According to optB88-vdW//r²SCAN+rVV10, the reaction MoCl5 → MoCl4* + Cl* at a full inhibitor layer of acetylacetone (enol) (bound by Hacac → C5H7O2* + ½ H2; 2.5 per nm²) on clean Ru(0001) (simulation cell cross-section 1.57 nm²) (remark: not checked against measurements; the inhibitors move aside, over an unknown barrier) has a reaction energy (from the separated reactants to the adsorbed products) of -3.94 eV.
At the RPBE//rev-vdW-DF2 level, the loss of one H atom from adsorbed NH2NH to the Mo(321) surface, leaving NH2N* and H* (remark: not checked against measurements) shows a reaction energy (each species adsorbed separately) of -0.60 eV.